DFT results

transition-state theory on r2SCAN+rVV10 (no better than guessing on published processes) predicts that the initial uptake of SiH2I2 after the inhibitor (dimethylamino)trimethylsilane (100 Pa; a full layer wherever it stays) on bare Cu(111) versus methylated amorphous SiO2 (a model of SiOCH), with 2.8 Si-CH3 and 1.4 OH per nm² (precursor pressure of 10 Pa) (remark: this method missed its lab check on sticking probabilities; first steps on ideal surfaces, not a film's selectivity; one patch of a glass that a learned potential made; the slab may have a lower form; this approach missed its lab check on selectivity; uptake on Cu(111) may be too high; uptake on SiOCH may be too low) has a log10 of the uptake rate on Cu(111) over that on SiOCH (250 °C) of 13.8, a log10 of the uptake rate on Cu(111) over that on SiOCH (400 °C) of 11.8 and a log10 of the uptake rate on Cu(111) over that on SiOCH (550 °C) of 10.5.